Calculated properties

In4Hf9N6 [P-3m1], (0001) surface, slab: large by BEEF-vdW, on RPBE's structures => adsorption energy ΔE_H calculated with the BEEF-vdW functional 0.27 eV
Y2ZrRu2Ag2 [I4/mmm], (001) surface, slab: large by BEEF-vdW, on RPBE's structures => adsorption energy ΔE_H calculated with the BEEF-vdW functional 0.15 eV, CO adsorption energy (BEEF-vdW) -0.06 eV, ΔE_H* − ΔE_CO* (BEEF-vdW) 0.20 eV
PtTe2 [P-3m1], (0001) surface, slab: large by BEEF-vdW, on RPBE's structures => adsorption energy ΔE_H calculated with the BEEF-vdW functional 1.08 eV, OOH adsorption energy (BEEF-vdW) 4.23 eV, ΔE_H* − ΔE_OOH* (BEEF-vdW) -3.15 eV
WCrAs4(0 0 1) slab [No. 12], slab: large by BEEF-vdW, on RPBE's structures => adsorption energy ΔE_H calculated with the BEEF-vdW functional 0.21 eV